First-principles data

| crystal | case | functional | remark | number of electrons the electrode gains from the defect, from Bader analysis |
|---|---|---|---|---|
| O vacancy in a TiN(111)/orthorhombic Hf0.5Zr0.5O2/TiN(111) stack with 5.6 extra O atoms per nm² | 1.5 Å from the terminating plane of the electrode at interface 1, local bonding 2 Hf + 3 Ti, density per area 6.3×10¹³ cm⁻² | LAK | one site in one model; the defect moves or rebonds away from this site | 1.48 |